hybrid DFT (HSE06) predicts that a lead-for-indium substitution (Pb_{In}) (12-fold site) in In6Rh5 (space group No. 71) (x_Pb = 8.33%) has an electronic density of states near the Fermi level (within about 0.4 eV) of 0.315 states/eV per atom.
HLE17 gives W substituting for Mo in Mo4GaS8 (space group F-43m) (25% W) an electronic density of states near the Fermi level (within about 0.4 eV) of 0.408 states/eV per atom, a spin polarization near the Fermi level of -32.92 %, a total spin magnetic moment of the cell of 0.998 μB and a maximum local spin moment of 0.275 μB.
DFT (r2SCAN) predicts that Co16Fe3RuZr4 (space group No. 215) has an electronic density of states near the Fermi level (within about 0.4 eV) of 0.950 states/eV per atom, a spin polarization near the Fermi level of -58.65 %, a maximum local spin moment of 3.111 μB and an E_mix (ref. ZrFeCo4 and ZrRuCo4, both F-43m) of -1.557 meV atom⁻¹.
MGGAC gives L21 GaNi2Zr an electronic density of states near the Fermi level (within about 0.4 eV) of 0.705 states/eV per atom.
hybrid DFT (HSE06) predicts that Mo3PtS2Se2Te4 (space group No. 8) has an electronic density of states near the Fermi level (within about 0.4 eV) of 0.195 states/eV per atom.
HSEsol predicts that a neutral Hf-on-Ta antisite (site 1 of 3) in HfTa3V4C8 (space group Pm) (32-atom cell) has an electronic density of states near the Fermi level (within about 0.4 eV) of 0.309 states/eV per atom.
r²SCAN+D3(BJ) predicts that a neutral Sn interstitial in TaSn2S4Se2 (space group P-3m1) (36-atom cell) has an electronic density of states near the Fermi level (within about 0.4 eV) of 0.250 states/eV per atom.
DFT (LDA) gives In substituting for Zn (site 1 of 2) in AgZn2Ga (space group R3m) (5.56% In) an electronic density of states near the Fermi level (within about 0.4 eV) of 0.279 states/eV per atom.
PBEsol+SOC gives ordered Hf0.5Ti0.5Br3 (space group No. 162) an electronic density of states near the Fermi level (within about 0.4 eV) of 0.526 states/eV per atom and a maximum absolute m_orb over all atomic sites of 0.022 μB.
DFT (r2SCAN) gives a lead-for-silver substitution (Pb_{Ag}) in Ag2GaGeSr (space group No. 107) (sublattice concentration 1/10) an electronic density of states near the Fermi level (within about 0.4 eV) of 0.349 states/eV per atom.
r²SCAN+rVV10 predicts that AsMnPd5 (space group No. 123) has an electronic density of states near the Fermi level (within about 0.4 eV) of 0.303 states/eV per atom, a spin polarization near the Fermi level of 26.34 % and a maximum local spin moment of 4.323 μB.
HSE12s gives Ag2Cl6Rh (space group No. 148) an electronic density of states near the Fermi level (within about 0.4 eV) of 0.816 states/eV per atom.
r²SCAN+SOC gives LaSn (space group No. 11) an electronic density of states near the Fermi level (within about 0.4 eV) of 0.726 states/eV per atom.
DFT (PBEsol) gives GaSiZr4 (space group No. 124) an electronic density of states near the Fermi level (within about 0.4 eV) of 0.826 states/eV per atom, a Voigt–Reuss–Hill shear modulus of 76.24 GPa, a polycrystalline Young's modulus (Hill) of 189.9 GPa, an elastic constant C11 of 195.8 GPa, an elastic constant C12 of 80.82 GPa and an elastic constant C13 of 88.25 GPa.
WC predicts that a neutral C interstitial in RuCu2Al3 (space group P4/mmm) (24-atom cell) has an electronic density of states near the Fermi level (within about 0.4 eV) of 0.238 states/eV per atom.
r²SCAN+rVV10+SOC gives a hafnium-for-strontium substitution (Hf_{Sr}) in Ge3SrZn4 (space group No. 123) (x_Hf = 25%) an electronic density of states near the Fermi level (within about 0.4 eV) of 0.231 states/eV per atom.